First-principles data

Within GGA-PBEsol, TaNb3N4 (Cmm2) (remark: without LO-TO splitting) is found to have a highest phonon wavenumber at q = 0 (without LO–TO splitting) of 575 cm^-1.
La3ScS (lanthanum scandium sulfide) (Pm-3m, No. 221) was studied in GGA-PBEsol (remark: without LO-TO splitting), where its highest phonon wavenumber at q = 0 (without LO–TO splitting) equals 340 cm^-1.